## ScCuIn in P63/mmc
BEEF-vdW results
density of states within about 0.4 eV of the Fermi level: 0.731 states/eV per atom

## Sr₂NiCuSb₂ in P6̄m2
PBEsol results
remark: doubtful
density of states within about 0.4 eV of the Fermi level: 0.434 states/eV per atom

## TiSn₂PtSe₈ in P1
vdW-DF2 results
density of states within about 0.4 eV of the Fermi level: 0.365 states/eV per atom

## MgPd7Te2 in I4/mmm, neutral Pd vacancy (8-fold site), 30-atom cell
r2SCAN results
density of states within about 0.4 eV of the Fermi level: 0.474 states/eV per atom